PtNiPd₂Ge₄ (#6) (-1.5% biaxial strain in the (100) plane) was studied in DFT (PBEsol), where its longest distance from Ni to its first shell of neighbours equals 2.515 Å and its strain normal to the (100) plane equals 1.656 %.
NiTiSi₂ (#31) (+1.6% biaxial strain in the (001) plane) was studied in DFT (PBEsol), where its longest distance from Ni to its first shell of neighbours equals 2.514 Å and its strain normal to the (001) plane equals -1.008 %.
Within DFT (PBE), Ni₈FeMn₇ (#69) (+1% uniaxial strain along [100]) is found to have a longest distance from Ni to its first shell of neighbours of 3.057 Å and a mean transverse strain of -0.460 %.
Within DFT (PBE), Ni₂FeMn (#47) is found to have a longest distance from Ni to its first shell of neighbours of 2.684 Å.